First-principles data

Bi2YS4Cl [C2/m], at 1.5 GPa by HSE06 hybrid DFT → theoretical band-gap energy 2.5 eV
BaSrZr2O6 [Amm2], +2% biaxial strain in the (100) plane by DFT (PBEsol) (remark: doubtful: the result may have an error that comes from the set-up or the analysis) → mh* (harmonic average over directions) 1.395 m₀
Ni2PdCuIn2 [P3m1] by MACE-MPA-0 (machine-learned potential) → C11 194.1 GPa, C12 104.8 GPa, C13 78.13 GPa, C33 220.7 GPa, C44 22.43 GPa
C6H2F4O2 [No. 14], at 1 GPa by rVV10 → theoretical smallest direct gap 2.711 eV
caesium tetrafluoroaluminate [No. 127], on the lattice of RbAlF4 by DFT (PBEsol) → highest phonon frequency at q = 0 for the cell used in the calculation 702.8 cm⁻¹
Ti6CSe2 [No. 12], -3.6% biaxial strain in the (001) plane, other dimensions held by SevenNet-l3i5 (machine-learned potential) → elastic strain energy 40.39 meV per atom, average in-plane stress (σxx + σyy)/2 (tensile > 0) -12.55 GPa
NiMoF6 [No. 148], +1.2% uniaxial strain along [0001] by M06-SX → theoretical band-gap energy 2.9 eV
Hg2Be2S3Te [Cm] by HSE06 hybrid DFT → onset energy of strong light absorption (abs. coeff. 10/μm) 2.923 eV, reflectance at 589 nm 23.52 %, n at 589 nm 2.878, extinction coefficient at 589 nm 0.116, n at 193 nm 2.740, extinction coefficient at 193 nm 1.698